DFT results

DFT (LDA) predicts that ZnMg3SeTe3 in Cm (remark: doubtful: it includes the strain energy of another functional's geometry) has a heat of formation of -0.8 eV per atom.